1. amorphous InGaZnO4 (cooled at 270 K/ps), In atom (bonded to 6 O; 3.35 Å from the defect) at an O vacancy (charge +2; the missing O was bonded to 1 In and 2 Ga; nearest metals Ga at 1.6 Å, Ga at 2.1 Å, In at 2.3 Å, In at 3.3 Å and Zn at 3.6 Å): r2SCAN meta-GGA (remark: not checked against measurements; a learned potential made the glass; includes a lasting rearrangement of the glass; without the cell's charged background, about 0.2 eV higher per unit of positive charge; with the core hole its sign may differ) In 1s XPS binding energy shift (initial-state approximation) referenced to the mean of all In sites in the defect-free film -0.47 eV, defect-induced initial-state shift in the In 1s binding energy of the same atom -0.19 eV